Calculated properties

Crystal & Space group & Theory & E_form [eV per atom] \\
\hline
Pr2AuP3 & Pnma & r²SCAN & -1.19 \\
C2H4Ba2F2O6S2 & P2_1/c & r2SCAN+rVV10 & -1.79 \\